DFT results

Within r2SCAN+rVV10, the reaction BH3(g) → BH2* + H* (dissociative adsorption; BH2 goes to the Ge atom and H to the Si atom) at the two atoms of one dimer (bare Si and bare Ge) on clean Si(001)-2×1 (2.36 nm² cell) is found to have a d(B–Ge) at the TS (bond formed) of 2.01 Å, a d(H–Si) at the TS (bond formed) of 1.52 Å, a d(B–H) at the TS (bond cleaved) of 1.95 Å and a lower bound on the magnitude of the imaginary frequency at the transition state of 308 1/cm.